Simulation summary

compound & symmetry & method & remark & result \\
\hline
Ti2W2C3 & Imm2 & PBEsol & - & average DOS within approximately ±0.2 eV of the Fermi level 0.410 states/eV per atom; arithmetic mean of the Voigt and Reuss shear moduli 177.9 GPa; isotropic Young's modulus in the Voigt–Reuss–Hill (VRH) scheme 442.6 GPa; VRH Poisson's ratio 0.244; longitudinal acoustic velocity (polycrystalline average) 7.028 km s⁻¹; transverse acoustic velocity v$_{T}$ in polycrystalline form 4.089 km s⁻¹ \\
MgScRh & I4mm, tetragonal & PBEsol & doubtful: two programs disagree under PBEsol & isotropically averaged Drude plasma energy 1.891 eV; in-plane Drude plasma frequency 1.644 eV; in-plane ρ$_{0}$ × λ (⊥ c) 64.97 10⁻¹⁶ Ω m² \\